Formula & Space group & Case & Theory & Result \\
\hline
Al2 Ga1 Ge1 La2 & P-6m2 & - & PBEsol & product of resistivity and electron mean free path in the ab plane 18.51 10⁻¹⁶ Ω m²; ρλ figure of merit for c-axis transport 25.51 10⁻¹⁶ Ω m²; VRH Poisson's ratio 0.201; longitudinal sound velocity v_l (polycrystalline) 5.136 km/s; isotropic aggregate V_S 3.143 km/s; θ_D from the mean sound velocity 361.8 K \\
face-centered cubic gold & - & +3% biaxial strain in the (111) plane & PBEsol & product of resistivity and electron mean free path in the ab plane 8.605 10⁻¹⁶ Ω m²; ρλ figure of merit for c-axis transport 8.425 10⁻¹⁶ Ω m²; mean biaxial stress (tension positive) 4.033 GPa \\
Al2 Au1 Y1 Zn1 & I4mm & - & PBEsol & product of resistivity and electron mean free path in the ab plane 12.79 10⁻¹⁶ Ω m²; ρλ figure of merit for c-axis transport 13.87 10⁻¹⁶ Ω m²; VRH Poisson's ratio 0.304; longitudinal sound velocity v_l (polycrystalline) 4.714 km/s; isotropic aggregate V_S 2.503 km/s; θ_D from the mean sound velocity 314.2 K \\
Zr2C (dizirconium carbide) & P-3m1 & on the lattice of Ta2C & PBEsol & product of resistivity and electron mean free path in the ab plane 9.125 10⁻¹⁶ Ω m²; ρλ figure of merit for c-axis transport 9.715 10⁻¹⁶ Ω m² \\
ordered Ta0.5Nb0.5C & R3m & - & PBEsol & product of resistivity and electron mean free path in the ab plane 72.99 10⁻¹⁶ Ω m²; ρλ figure of merit for c-axis transport 158.2 10⁻¹⁶ Ω m²; VRH Poisson's ratio 0.225; longitudinal sound velocity v_l (polycrystalline) 7.423 km/s; isotropic aggregate V_S 4.420 km/s; θ_D from the mean sound velocity 651.4 K \\
Mg2Y & P6/mmm & - & vdW-DF-cx & product of resistivity and electron mean free path in the ab plane 16.77 10⁻¹⁶ Ω m²; ρλ figure of merit for c-axis transport 9.687 10⁻¹⁶ Ω m² \\
hcp titanium & - & - & WC & product of resistivity and electron mean free path in the ab plane 12.50 10⁻¹⁶ Ω m²; ρλ figure of merit for c-axis transport 9.880 10⁻¹⁶ Ω m² \\
B1 Cd1 & R-3m & on the lattice of MgB & r²SCAN & product of resistivity and electron mean free path in the ab plane 8.919 10⁻¹⁶ Ω m²; ρλ figure of merit for c-axis transport 10.86 10⁻¹⁶ Ω m² \\
In2 Mg1 Rh3 & P-3m1 & - & PBEsol & product of resistivity and electron mean free path in the ab plane 18.95 10⁻¹⁶ Ω m²; ρλ figure of merit for c-axis transport 32.16 10⁻¹⁶ Ω m²; VRH Poisson's ratio 0.292; longitudinal sound velocity v_l (polycrystalline) 5.192 km/s; isotropic aggregate V_S 2.816 km/s; θ_D from the mean sound velocity 373.8 K \\
Ag1 Au3 Ti2 & P4mm & - & PBEsol & product of resistivity and electron mean free path in the ab plane 21.87 10⁻¹⁶ Ω m²; ρλ figure of merit for c-axis transport 36.09 10⁻¹⁶ Ω m² \\
B1 zirconium mononitride & - & -3% biaxial strain in the (111) plane & PBEsol & product of resistivity and electron mean free path in the ab plane 6.858 10⁻¹⁶ Ω m²; ρλ figure of merit for c-axis transport 6.871 10⁻¹⁶ Ω m²; strain energy 30.07 meV per atom; mean biaxial stress (tension positive) -14.66 GPa \\
Zr2CO & R-3m & +1% uniaxial strain along [0001], other dimensions held & PBEsol & product of resistivity and electron mean free path in the ab plane 9.223 10⁻¹⁶ Ω m²; ρλ figure of merit for c-axis transport 24.66 10⁻¹⁶ Ω m²; strain energy 1.189 meV per atom; uniaxial stress (+ tensile, − compressive) 3.171 GPa \\